Calculated properties

compound	space group	method	average volume per atom [A^3/atom]
Fe3B2	Immm	PBEsol	8.5